DFT results

## GaN (gallium nitride), substitutional silicon on the nitrogen site (Si_N), charge 0, spin 1/2, about C1 symmetry, nucleus: Ga with 4 N at 1.93 to 1.95 Å, 4.99 Å from the atom with the most spin
hybrid DFT (HSE06) results
remark: the isotropic part lacks core polarization
smallest-magnitude principal value of the ⁶⁹Ga hyperfine tensor: 18.7 MHz
⁶⁹Ga principal hyperfine coupling constant (second largest in magnitude): 19.6 MHz
principal value of A(⁶⁹Ga) with the greatest magnitude: 29.7 MHz

## InGaZnO4 [P2/m], Al on Ga's site next to N on O's site, Ga and Zn ordered in rows, charge +2, spin 1/2, on the O site with 2 Ga and 2 Zn at a mean 1.99 Å, about Cs symmetry, nucleus: Ga with 5 O at 1.87 to 2.17 Å, 4.23 Å from the atom with the most spin, mean of 2 alike
hybrid DFT (HSE06) results
remark: the isotropic part lacks core polarization
smallest-magnitude principal value of the ⁶⁹Ga hyperfine tensor: -1.91 MHz
⁶⁹Ga principal hyperfine coupling constant (second largest in magnitude): -2.46 MHz
principal value of A(⁶⁹Ga) with the greatest magnitude: -2.56 MHz